HSE06-D3//r2SCAN+rVV10 gives HBr on hydroxyl-covered rutile SnO2 (110) with μ1-OH and bridging OH densities of 4.7 and 4.7 nm⁻², respectively (molecularly adsorbed at 0.78 per nm²) (remark: not checked against measurements; depends on the slab's thickness; at best metastable, as a reacted form is lower in r2SCAN+rVV10) an E_slab+ads − E_slab − E_ads,free of -0.35 eV.